DFT results

Within AM05, a free-standing 2D crystal of HfSnMoS<sub>6</sub> (remark: doubtful: the cell and its end members may not have kept one structure) is found to have an alloy formation energy referenced to the corresponding HfSn<sub>2</sub>S<sub>6</sub> and HfMo<sub>2</sub>S<sub>6</sub> sheets of 37.70 meV per atom.